Calculated properties

Task: estimate the MS-PBEl result for V₂Al₃ [C2/m].
Answer: density of states within about 0.2 eV of the Fermi level 0.350 states/eV per atom

Q: What does r2SCAN+D3(BJ) give for TiSn3S6Te2 [P3m1] (-4.5% uniaxial strain along [11-20], other dimensions held) (remark: without LO-TO splitting)?
A: The top optical phonon is 370 cm-1.

Q: What does DFT-PBEsol give for CaCo₂Si₂N [I4/mmm]?
A: The density of states within about 0.2 eV of the Fermi level is 0.607 states/eV per atom, the shear modulus (Hill average) is 58.76 GPa, the Young's modulus (Hill average) is 156.6 GPa, the elastic constant C11 is 181.5 GPa, the elastic constant C12 is 127.8 GPa and the elastic constant C13 is 123.0 GPa.

Task: estimate the AM05 result for CsK2Tl3I6 [Cm] (remark: doubtful: it includes the strain energy of another functional's geometry).
Answer: energy of formation -1.10 eV/atom

Q: What does DFT-PBEsol give for Ta₄ZnPd₅ [Cmmm] (remark: without LO-TO splitting)?
A: The top optical phonon is 213 cm-1.

Task: estimate the DFT-PBEsol result for Ca2HgF6 [Immm] (+1.2% biaxial strain in the (001) plane).
Answer: lowest optical phonon at the zone centre (negative if imaginary) 89.39 cm⁻¹, mean electronic relative permittivity 2.725 and long-wavelength refractive index (mean over directions) 1.651

Task: estimate the hybrid DFT (HSE06) result for Cd4SSe2Te [P-4m2] (remark: without LO-TO splitting).
Answer: top optical phonon 250 cm-1

Task: estimate the vdW-DF3-opt1 result for PdCu₆Zn [P4/mmm].
Answer: density of states within about 0.2 eV of the Fermi level 0.300 states/eV per atom

Q: What does PET-OMat-S (machine-learned potential) give for Pt₅In [P6̄2m] (under biaxial strain of +1.6% in the (0001) plane, other dimensions fixed)?
A: The lowest optical phonon at the zone centre (negative if imaginary) is 56.96 cm⁻¹.

Task: estimate the DFT-PBEsol result for In₃Al₂NP₄ [Imm2] (remark: doubtful: the gap is so narrow that the bands may be crossed or inverted).
Answer: calculated smallest direct gap 0.161 eV

Q: What does EAM (force field) give for Ti₃Mo₂ [R3̄m] (remark: without LO-TO splitting)?
A: The top optical phonon is 299 cm-1.

Q: What does DFT (r2SCAN) give for InAl₄NAs₄ [R3m]?
A: The density is 4.194 g/cm³, the mean distance to the nearest neighbour is 2.312 Å, the lattice constant a is 3.910 Å, the lattice constant c is 48.14 Å and the mean distance from the N site to its 4 nearest neighbours is 2.197 Å.